Simulation summary

DFT-r2SCAN gives SrAg2Al2 (I4/mmm) a states at the Fermi level per eV per atom of its element (Sr 4d) of 0.59, a states at the Fermi level per eV per atom of its element (Ag 4d) of 0.068 and a states at the Fermi level per eV per atom of its element (Al 3p) of 0.57.
DFT-r2SCAN predicts that V12Si3P (Pmmm) has a states at the Fermi level per eV per atom of its element (V 3d) of 1.42, a states at the Fermi level per eV per atom of its element (Si 3p) of 0.17 and a states at the Fermi level per eV per atom of its element (P 3p) of 0.084.
DFT-r2SCAN gives tetragonal Ag1 C1 Ti2 Zr1 (#123) a states at the Fermi level per eV per atom of its element (Zr 4d) of 0.59, a states at the Fermi level per eV per atom of its element (Ti 3d) of 0.80, a states at the Fermi level per eV per atom of its element (Ag 4d) of 0.13 and a states at the Fermi level per eV per atom of its element (C 2p) of 0.054.
DFT-r2SCAN gives SrAu4Si (Cmcm) a states at the Fermi level per eV per atom of its element (Sr 4d) of 0.36, a states at the Fermi level per eV per atom of its element (Au 5d) of 0.073 and a states at the Fermi level per eV per atom of its element (Si 3p) of 0.49.
DFT-r2SCAN predicts that monoclinic Ba1 Ca2 Ga2 (#12) has a states at the Fermi level per eV per atom of its element (Ba 5d) of 0.81, a states at the Fermi level per eV per atom of its element (Ca 3d) of 0.48, a states at the Fermi level per eV per atom of its element (Ga 4s) of 0.021 and a states at the Fermi level per eV per atom of its element (Ga 4p) of 0.73.
DFT-r2SCAN predicts that InRhIrO6 (P-31c) has a states at the Fermi level per eV per atom of its element (In 5s) of 0.015, a states at the Fermi level per eV per atom of its element (In 5p) of 0.018, a states at the Fermi level per eV per atom of its element (Rh 4d) of 0.65, a states at the Fermi level per eV per atom of its element (Ir 5d) of 0.32 and a states at the Fermi level per eV per atom of its element (O 2p) of 0.14.
DFT-r2SCAN predicts that tetragonal Ba1 Fe1 P2 Ru1 (#119) has a states at the Fermi level per eV per atom of its element (Ba 5d) of 0.063, a states at the Fermi level per eV per atom of its element (Fe 3d) of 0.44, a states at the Fermi level per eV per atom of its element (Ru 4d) of 0.39 and a states at the Fermi level per eV per atom of its element (P 3p) of 0.062.
DFT-r2SCAN predicts that monoclinic Cu1 Ni1 Sn2 (#11) has a states at the Fermi level per eV per atom of its element (Ni 3d) of 0.38, a states at the Fermi level per eV per atom of its element (Cu 3d) of 0.096, a states at the Fermi level per eV per atom of its element (Sn 5s) of 0.075 and a states at the Fermi level per eV per atom of its element (Sn 5p) of 0.31.
DFT-r2SCAN predicts that Sr2Ag3Sn6 (P-62m) has a states at the Fermi level per eV per atom of its element (Sr 4d) of 0.33, a states at the Fermi level per eV per atom of its element (Ag 4d) of 0.061, a states at the Fermi level per eV per atom of its element (Sn 5s) of 0.087 and a states at the Fermi level per eV per atom of its element (Sn 5p) of 0.38.
r2SCAN+U gives orthorhombic Ir1 Mn1 O4 (#65) a states at the Fermi level per eV per atom of its element (Mn 3d) of 0.23, a states at the Fermi level per eV per atom of its element (Ir 5d) of 0.40 and a states at the Fermi level per eV per atom of its element (O 2p) of 0.14.
DFT-r2SCAN gives rhombohedral Al4 Ni2 Pd1 Ru1 (#166) a states at the Fermi level per eV per atom of its element (Ni 3d) of 0.61, a states at the Fermi level per eV per atom of its element (Ru 4d) of 0.64, a states at the Fermi level per eV per atom of its element (Pd 4d) of 0.37 and a states at the Fermi level per eV per atom of its element (Al 3p) of 0.26.
DFT-r2SCAN predicts that monoclinic C1 Co1 Cr1 Si2 Y2 (#8) has a states at the Fermi level per eV per atom of its element (Y 4d) of 0.36, a states at the Fermi level per eV per atom of its element (Cr 3d) of 0.74, a states at the Fermi level per eV per atom of its element (Co 3d) of 0.64, a states at the Fermi level per eV per atom of its element (Si 3p) of 0.20 and a states at the Fermi level per eV per atom of its element (C 2p) of 0.090.
DFT-r2SCAN gives Y5RuCu4 (P4/mmm) a states at the Fermi level per eV per atom of its element (Y 4d) of 0.71, a states at the Fermi level per eV per atom of its element (Ru 4d) of 0.46 and a states at the Fermi level per eV per atom of its element (Cu 3d) of 0.096.
r2SCAN+rVV10 gives trigonal Bi1 Rh2 Te3 (#164) a states at the Fermi level per eV per atom of its element (Bi 6s) of 0.013, a states at the Fermi level per eV per atom of its element (Bi 6p) of 0.30, a states at the Fermi level per eV per atom of its element (Rh 4d) of 0.18, a states at the Fermi level per eV per atom of its element (Te 5s) of 0.011 and a states at the Fermi level per eV per atom of its element (Te 5p) of 0.13.
DFT-r2SCAN gives hexagonal La1 Pd1 Zn1 (#194) a states at the Fermi level per eV per atom of its element (La 5d) of 0.98, a states at the Fermi level per eV per atom of its element (La 4f) of 0.11, a states at the Fermi level per eV per atom of its element (Pd 4d) of 0.13 and a states at the Fermi level per eV per atom of its element (Zn 3d) of 0.007.
DFT-r2SCAN predicts that rhombohedral Pt1 S4 Se3 Y8 (#166) has a states at the Fermi level per eV per atom of its element (Y 4d) of 0.59, a states at the Fermi level per eV per atom of its element (Pt 5d) of 0.059, a states at the Fermi level per eV per atom of its element (Se 4p) of 0.060 and a states at the Fermi level per eV per atom of its element (S 3p) of 0.052.
DFT-r2SCAN predicts that Hf4Nb2Ga3C3 (C2/c) has a states at the Fermi level per eV per atom of its element (Hf 5d) of 0.49, a states at the Fermi level per eV per atom of its element (Nb 4d) of 0.67, a states at the Fermi level per eV per atom of its element (Ga 4s) of 0.014, a states at the Fermi level per eV per atom of its element (Ga 4p) of 0.14 and a states at the Fermi level per eV per atom of its element (C 2p) of 0.040.
DFT-r2SCAN gives tetragonal Ag5 Ca1 Sc4 (#123) a states at the Fermi level per eV per atom of its element (Ca 3d) of 0.53, a states at the Fermi level per eV per atom of its element (Sc 3d) of 0.93 and a states at the Fermi level per eV per atom of its element (Ag 4d) of 0.056.
DFT-r2SCAN predicts that triclinic Ir1 Ru2 V1 (#1) has a states at the Fermi level per eV per atom of its element (V 3d) of 0.84, a states at the Fermi level per eV per atom of its element (Ru 4d) of 0.57 and a states at the Fermi level per eV per atom of its element (Ir 5d) of 0.34.
DFT-r2SCAN predicts that tetragonal Ag1 Co2 Sc2 Zn5 (#127) has a states at the Fermi level per eV per atom of its element (Sc 3d) of 0.81, a states at the Fermi level per eV per atom of its element (Co 3d) of 0.67, a states at the Fermi level per eV per atom of its element (Ag 4d) of 0.056 and a states at the Fermi level per eV per atom of its element (Zn 3d) of 0.012.
DFT-r2SCAN predicts that La4RuGa3 (Pmm2) has a states at the Fermi level per eV per atom of its element (La 5d) of 0.73, a states at the Fermi level per eV per atom of its element (La 4f) of 0.083, a states at the Fermi level per eV per atom of its element (Ru 4d) of 0.38, a states at the Fermi level per eV per atom of its element (Ga 4s) of 0.021 and a states at the Fermi level per eV per atom of its element (Ga 4p) of 0.52.
DFT-r2SCAN predicts that orthorhombic Cu1 Fe1 Ir1 S4 (#74) has a states at the Fermi level per eV per atom of its element (Cu 3d) of 0.17, a states at the Fermi level per eV per atom of its element (Fe 3d) of 0.25, a states at the Fermi level per eV per atom of its element (Ir 5d) of 0.23 and a states at the Fermi level per eV per atom of its element (S 3p) of 0.16.
DFT-r2SCAN gives tetragonal Mg2 Pt1 Si1 Sr1 (#107) a states at the Fermi level per eV per atom of its element (Sr 4d) of 0.40, a states at the Fermi level per eV per atom of its element (Pt 5d) of 0.19 and a states at the Fermi level per eV per atom of its element (Si 3p) of 0.59.
DFT-r2SCAN predicts that hexagonal Cu2 Ga1 Y1 (#194) has a states at the Fermi level per eV per atom of its element (Y 4d) of 1.06, a states at the Fermi level per eV per atom of its element (Cu 3d) of 0.14, a states at the Fermi level per eV per atom of its element (Ga 4s) of 0.024 and a states at the Fermi level per eV per atom of its element (Ga 4p) of 0.59.